Simulation summary

[r2SCAN+U with independent particles and r2SCAN+U's gap] Ruddlesden–Popper O₇Sr₃V₂ (I4/mmm): spread of the absorption onset energy E_onset between polarisations = 0.13 eV, independent-particle electronic dielectric constant = 5.59, abs. coeff. (589 nm) = 0.08 per μm, theoretical maximum solar cell efficiency for a film 30 nm thick = 0.6 %